{"formula": "aqueous-phase reaction between HF and GeF2(OH)(GeH3) forming GeH4 and GeF3(OH)", "case": "un-ionized molecules at 1 M in pure water, without explicit solvation", "xc": "ωB97M-V/C-PCM//B3LYP-D4", "remark": "checked against only a few measurements", "Gibbs free energy change for the reaction at 25 °C [kJ/mol]": 2.4}
{"formula": "In-Ga-Zn oxide (amorphous, 3:1:1 metal atomic ratio)", "case": "O atom (bonded to 1 In and 2 Ga; 3.98 Å from the defect) at interstitial H (charge -1; as H on metal; nearest metals In at 1.7 Å, Ga at 2.4 Å, Ga at 2.9 Å, In at 2.9 Å and In at 3.2 Å)", "xc": "r²SCAN", "remark": "not checked against measurements; a learned potential made the glass; usually not the lowest form at this charge; without the cell's charged background, about 0.2 eV higher per unit of positive charge; with the core hole its sign may differ", "initial-state ΔBE(O 1s) vs. the O mean in the defect-free film [eV]": 0.04, "defect-induced initial-state shift in the O 1s binding energy of the same atom [eV]": 0.19}
{"formula": "2H-aluminum nitride", "case": "Zr replacing Al, charge -1, spin 1, about C3v symmetry, nucleus: Zr with 5 N at 2.14 to 2.66 Å, part of the defect and with the most spin", "xc": "HSE06", "remark": "hardly checked against measurements for such a metal; much of the isotropic part may be the PAW potential's error; the isotropic part is numerically unsure by about 3 MHz; the orbital term is left out, and may be large; the isotropic part lacks core polarization", "⁹¹Zr principal hyperfine coupling constant of smallest magnitude [MHz]": 61.8, "zirconium-91 principal hyperfine coupling (intermediate in magnitude) [MHz]": 81.9, "largest-magnitude principal value of the ⁹¹Zr hyperfine tensor [MHz]": 81.9}
{"formula": "*PH2 → *PH + *H on the Co/Si-terminated CoSi2(110) facet", "xc": "RPBE//rev-vdW-DF2", "remark": "not checked against measurements", "energy of reaction with all species adsorbed separately [eV]": 0.08}
{"formula": "amorphous HfO2 with 6.7 OH groups/nm²", "case": "F atom (bonded to S, and to Hf of the surface) of intact adsorbed SF4, adsorbate coverage of 0.84 per nm²", "xc": "r²SCAN ΔSCF on r²SCAN+rVV10 geometries", "remark": "not checked against measurements; one small patch, and a learned potential made the glass", "F 1s CLS (ref. F bonded to S in SF4 gas, heavy-neighbour distance 1.66 Å) [eV]": -2.70, "initial-state part of the F 1s shift (relative to F bonded to S in gaseous SF4, 1.66 Å from its heavy neighbour) [eV]": -0.69, "final-state (screening) part of the F 1s shift (relative to F bonded to S in gaseous SF4, 1.66 Å from its heavy neighbour) [eV]": -2.01}
{"formula": "single Mo atom adsorbed at the B step edge (triangular microfacet) of Mg(0001)", "xc": "transition-state theory on RPBE with r²SCAN+rVV10's prefactor", "remark": "the same calculation in r2SCAN+rVV10 missed its lab check on barriers; the adatom is metastable, as it's lower once it enters or rearranges the surface; functionals disagree on its spin; only a scale, as the barrier is under 3 kT", "terrace diffusion hop rate per path at 25 °C [s⁻¹]": 3.1e+11, "terrace diffusion hop rate per path at 100 °C [s⁻¹]": 3.9e+11, "terrace diffusion hop rate per path at 250 °C [s⁻¹]": 5.1e+11, "terrace diffusion hop rate per path at 400 °C [s⁻¹]": 5.9e+11}
{"formula": "bare Ta(110)", "case": "B atom (in B2H4; bonded to 2 H and B, and to 3 Ta of the surface; one of 2 alike) of reacted B2H6 (split into 2 × BH2 (on Ta) and 2 × H (on Ta)), coverage 0.81 per nm²", "xc": "PBEsol ΔSCF on r²SCAN+rVV10 geometries", "remark": "its lab check passed, but had no case like this; other products may be lower", "B 1s BE (vs. E_F, one-point calibration to experiment) [eV]": 188.11}
{"formula": "GeO2 in non-crystalline form", "case": "reaction Ge-O + HCl → Ge-Cl + H-O of one molecule with one Ge-O bond, attack at the Ge of one GeO4 unit, 1.75 Å bond taken as typical, leaving O shared by 2 Ge with a bridging angle of 126°", "xc": "r²SCAN+rVV10", "remark": "not checked against measurements; a learned potential made the glass", "energy of the pre-reaction complex relative to the gas-phase molecule and the bare glass [eV]": -0.38}
{"formula": "C2H2* on CsCl-structured RuSi(110), Ru/Si-terminated, precovered with 14.4 Si nm⁻²", "case": "A = 0.97 nm²", "xc": "RPBE//rev-vdW-DF2", "remark": "the same calculation in rev-vdW-DF2 missed its lab check on clean surfaces; the surface itself rearranges; an adsorbed state may be short-lived", "energy of adsorption (negative = exothermic) [eV]": -1.69, "weakening of adsorption relative to the clean surface (positive if weaker) [eV]": -0.57}
{"formula": "interstitial C at the coincidence interface of Si-terminated CoSi2(111) with two sheets of graphene", "case": "most stable interstitial site that displaces no host atom, one solute atom per 1.10 nm², matched at 3:7 surface cells, rotated by 10.9°, graphene strained by 0.1% and 0.1%", "xc": "r²SCAN+rVV10", "remark": "not checked against measurements; an idealized interface, with no sites tried inside the graphene; it's nearly two separate defects in one place", "segregation energy from its most stable form, which pushes one Co off its site into an interstice, in bulk CoSi2 (negative if bound) [eV]": -0.50}
{"formula": "tetragonal tantalum phosphide", "sg": "#109", "case": "free-standing [100] nanowire (d = 2.05 nm), wire stoichiometry Ta35P35, 70 atoms in the 1D unit cell", "xc": "PBEsol on rescaled r²SCAN geometries", "remark": "not checked against measurements; partly reconstructed from the ideal cut", "energy per atom relative to the bulk crystal at 0 K [eV atom⁻¹]": 0.524, "excess energy normalized by the nominal surface area at 0 K [J/m^2]": 2.77}
{"formula": "HfO2/nitrided SiO2 bilayer on a (001)-oriented silicon substrate", "case": "Hf atom (bonded to 6 O at 1.93 to 2.24 Å; 1.3 Å into the amorphous HfO2 from the SiO2/HfO2 interface nearest the channel's lower face) in a stack", "xc": "HSE06 ΔSCF", "remark": "atoms' shifts narrowly missed their lab check; one small model of the interface; a final state kept from drawing electrons into an empty level; the frozen core made Hf's shifts 21% too large in test molecules", "E_B − ⟨E_B⟩ for Hf 4f (average taken inside the amorphous HfO2) [eV]": 0.03}
{"formula": "zinc-blende ZnTe", "case": "Ge replacing Zn, total spin moment of 1 μB in the +1 charge state and 0 μB in the 0 charge state", "xc": "HSE06", "(+1/0) CTL above the VBM [eV]": 0.84, "(+1/0) CTL below the CBM [eV]": 1.40}
{"formula": "amorphous indium-gallium oxide (2:1 In:Ga)", "case": "O atom (bonded to 4 In; to 4 In and 1 Ga without the defect; 3.65 Å from the defect) at interstitial H (charge +1; as a hydroxyl; nearest metals In at 2.3 Å, In at 2.6 Å, In at 2.7 Å, In at 2.7 Å and Ga at 3.0 Å)", "xc": "LAK on r²SCAN geometries", "remark": "such values missed their lab check; a learned potential made the glass", "¹⁷O C_Q [MHz]": 1.61}
{"formula": "Si–Ge bond oxidation reaction between SiH(GeH3)(OH)-GeH3 (cluster representation of SiGe) and the aqueous H2O2/HF system", "case": "stepwise oxidation by 1 molar preassociated etchant with 3 added explicit waters", "xc": "ωB97M-V/SMD//B3LYP-D4", "remark": "this method missed its lab check; the change with temperature is unreliable; ωB97M-V's barriers for Ge and SiGe are far above those from measured etch rates", "ΔG‡(80 °C, largest rise from reactants or any earlier minimum) [kJ/mol]": 95.9, "log10 of the Eyring rate constant per bond (s⁻¹) at 80 °C and 1 M preassociated etchant": -1.3}
{"formula": "beta-silicon nitride", "case": "Rh at an interstitial site, charge +2, spin 1/2, about Ci symmetry, nucleus: N with 3 Si at 1.75 to 1.76 Å and 1 Rh at 2.49 Å, 2.49 Å from the atom with the most spin, mean of 2 alike", "xc": "DD-PBE0 on HSE06 geometries", "¹⁴N isotropic hyperfine coupling constant [MHz]": 16.2, "axial part b of the ¹⁴N hyperfine interaction (A∥ = a_iso + 2b) [MHz]": 5.38, "quadrupolar coupling constant C_Q for nitrogen-14 [MHz]": -1.27, "net spin within the atom's Voronoi cell [electrons]": 0.095}
{"formula": "baddeleyite (zirconia)", "case": "N-N pair (N_O–N_O), charge +3, spin 1/2, on the O site with 3 Zr at a mean 2.09 Å and the O site with 3 Zr at a mean 2.09 Å, about C1 symmetry, nucleus: Zr with 6 O at 2.04 to 2.26 Å and 1 N at 2.49 Å, 2.49 Å from the atom with the most spin", "xc": "PBEsol on HSE06 geometries", "remark": "the isotropic part is numerically unsure by about 3 MHz; the isotropic part lacks core polarization", "isotropic ⁹¹Zr HFCC [MHz]": -12.5}
{"formula": "step in which adsorbed CHCCHCHCC and adsorbed O react to give adsorbed CCCHCHCC and adsorbed OH on Rh(100)", "xc": "RPBE//rev-vdW-DF2", "activation barrier with respect to the separately adsorbed reactants [eV]": 1.29}
{"formula": "SiH3CH3 adsorbed on Si-terminated Mo3Si(110) precovered with 5.9 I per nm²", "case": "1.35 nm² cell", "xc": "optB88-vdW//rev-vdW-DF2", "remark": "a rough estimate, and no saddle; the path's top lies elsewhere", "energy barrier for the molecule to penetrate the adlayer, relative to the gas phase [eV]": 1.27}
{"formula": "H–Si(111) (one Si–H bond per top-layer atom)", "case": "C atom (in CH3; bonded to 3 H, and to Si of the surface) of reacted CH2 (turned into CH3 (with H from the slab, on Si)), adsorbate coverage of 0.87 per nm²", "xc": "PBEsol ΔSCF on r²SCAN+rVV10 geometries", "remark": "not checked against measurements; other products may be lower", "C 1s core-level shift with respect to C bound to 4 H atoms in gaseous CH4 [eV]": -2.08}
{"formula": "P_Si associated with H near the HfO2/SiO2/Si0.75Ge0.25(001) interface, Si0.75Ge0.25 strained to Si", "case": "7.3 Å into Si0.75Ge0.25 from interface 1 (top (001) face of Si0.75Ge0.25, in contact with SiO2)", "xc": "TASK", "remark": "one site in one model; one charge is only metastable; the passivant doesn't stay bonded at the defect; its depth differs with its charge; the same calculation in HSE06 missed its lab check", "defect transition level (+2/0) above E_V of Si0.75Ge0.25 [eV]": -0.08, "defect transition level (+1/0) above E_V of Si0.75Ge0.25 [eV]": -0.19}
{"formula": "oxygen vacancy (V_O) in amorphous indium gallium zinc oxide with In:Ga:Zn = 5:1:6", "case": "averaged over sites", "xc": "DD-PBE0 + transition-state theory with r²SCAN prefactors", "remark": "a learned potential made the glass; not checked against measurements; only 12 of 28 sites gave a value; in r2SCAN it would probably ionise first at most sites; a larger cell would probably lower r2SCAN's barrier at most sites", "order of magnitude (log10) of the per-second rate of the vacancy's lowest-barrier move at 100 °C, charge state 0": -12.0, "order of magnitude (log10) of the per-second rate of the vacancy's lowest-barrier move at 250 °C, charge state 0": -4.6, "order of magnitude (log10) of the per-second rate of the vacancy's lowest-barrier move at 400 °C, charge state 0": -0.5}
{"formula": "amorphous In-Ga-Zn oxide (In:Ga:Zn = 1:4:1)", "case": "O atom (bonded to 3 Ga at 1.87 to 1.93 Å), defect-free, quenched sample 5", "xc": "r²SCAN", "remark": "such values missed their lab check; a learned potential made the glass", "¹⁷O C_Q [MHz]": 6.02, "electric-field-gradient (EFG) asymmetry η": 0.49}
{"formula": "bond-switching model of amorphous SiO2 at normal density", "case": "one Cl2 molecule, at one cell's bottleneck, in a ring of 7 Si and 7 O atoms, centred 2.54 Å from the nearest atom of the undisturbed glass, closest contact Cl to O 2.61 Å", "xc": "PBE0-D3(BJ) on r²SCAN+rVV10 geometries", "remark": "not checked against measurements; the glass is a bond-switching model", "overall permeation barrier along the optimal minimum-energy path (MEP) through the glass, referenced to the isolated gas species [eV]": 1.32, "E_TS − E_min for diffusion (TS: highest point of the easiest path through the glass, min: lowest-energy site) [eV]": 1.91}
{"formula": "normal Si–O bond near the interface of SiO2 on Si0.5Ge0.5(001) with its lattice strained to that of Si", "case": "0.6 Å into the Si0.5Ge0.5 from interface 1, total charge 0, reaction: Si-O + HF → Si-F + H-O", "xc": "RPBE", "remark": "one path at one site in one model; not checked against measurements", "energy of the reaction-path starting point relative to the neutral site and HF at infinite separation [eV]": 0.58, "TS energy referenced to the separated reactants, neutral site and gas-phase HF [eV]": 1.51, "E_FS − E(site⁰) − E(HF, gas) [eV]": 1.18}
{"formula": "Si diffusion along the Σ13 (431)[-111] symmetric tilt grain boundary in bcc W", "xc": "RPBE", "remark": "the same calculation in r2SCAN missed its lab check", "E_seg relative to the most stable bulk W site (negative = bound) [eV]": -1.08}
{"formula": "reaction Sc(cyclo[CCHCHCHCH])CpCl* → ScCpCl* + cyclo[CCHCHCHCH]* on Sc/Si-terminated ScSi(010) (axes c < a < b)", "xc": "r²SCAN+rVV10//rev-vdW-DF2", "remark": "this method puts whole depositions too far uphill", "energy of reaction with all species adsorbed separately [eV]": 1.00}
{"formula": "alpha-Al2O3", "sg": "R-3c", "case": "Ge on Al's site next to Zr on Al's site, charge +1, spin 1/2, about C3 symmetry, nucleus: Al with 6 O at 1.82 to 2.06 Å, 2.92 Å from the atom with the most spin, mean of 3 alike", "xc": "DD-PBE0 on HSE06 geometries", "remark": "this charge is never the stable one; the isotropic part lacks core polarization", "isotropic hyperfine parameter a for ²⁷Al [MHz]": -4.29, "b(²⁷Al) = (A_∥ − A_iso)/2 [MHz]": 0.49}
{"formula": "zinc-blende GaP", "sg": "F-43m", "case": "N on P's site next to interstitial H, charge -1, C2v symmetry, local vibrational mode: the 2nd highest of 6", "xc": "r²SCAN", "remark": "the cell may be too small", "ω_harm [1/cm]": 1177, "vibrational wavenumber in the harmonic approximation using a cell with 64 sites and a single k point [1/cm]": 1166, "harmonic frequency with the defect's H replaced by D [1/cm]": 850, "harmonic LVM frequency (defect nitrogen as ¹⁵N instead of ¹⁴N) [1/cm]": 1176}
{"formula": "amorphous indium-zinc oxide (2:1 In:Zn)", "case": "O atom (bonded to 3 In and 1 Zn; 2.74 Å from the defect) at an O vacancy (charge +2; the missing O was bonded to 2 In and 1 Zn; nearest metals Zn at 1.5 Å, In at 2.1 Å, Zn at 2.7 Å, In at 2.9 Å and Zn at 3.1 Å)", "xc": "HSE06 on r²SCAN geometries", "remark": "such values missed their lab check; a learned potential made the glass", "¹⁷O C_Q [MHz]": -2.96}
{"formula": "In-Ga-Zn oxide (amorphous, 10:1:1 metal atomic ratio)", "case": "O atom (bonded to 2 In, 1 Ga and 1 Zn; 2.52 Å from the defect) at interstitial H (charge -1; as H on metal; nearest metals In at 1.9 Å, In at 2.2 Å, Ga at 2.9 Å, Zn at 2.9 Å and In at 3.1 Å)", "xc": "LAK on r²SCAN geometries", "remark": "such values missed their lab check; a learned potential made the glass; usually not the lowest form at this charge", "¹⁷O C_Q [MHz]": 2.67}
{"formula": "4H-silicon carbide", "case": "S replacing C, 4H polytype, charge +1, Cs symmetry, atom: the defect's S, with 4 Si as neighbours", "xc": "r²SCAN", "highest local vibrational mode (LVM) frequency with only this atom allowed to move [1/cm]": 413, "middle principal Einstein frequency of the atom with the rest of the lattice held fixed [1/cm]": 413, "Einstein-oscillator wavenumber ν̃_E for one atom vibrating along its axis of smallest force constant in an otherwise rigid lattice [1/cm]": 354}